Simulation summary

RPBE-D3(0) on r²SCAN+rVV10 geometries gives one B atom on free-standing pristine monolayer h-BN (remark: r2SCAN+rVV10 missed the one such barrier measured; bonds of the sheet break open; changing places with one of the sheet's atoms may be far easier; partly strain, at r2SCAN+rVV10's lattice constant) an energy relative to the free atom (at the transition state for passing through) of 1.02 eV. RPBE on r²SCAN+rVV10 geometries predicts that one Mo atom adsorbed on 2% biaxially tensile-strained free-standing pristine monolayer 1H-WSe2 (remark: the same calculation in r2SCAN+rVV10 missed its lab check; the top is a crossing of two electronic states) has an energy relative to the free atom (at the transition state for passing through) of 0.37 eV.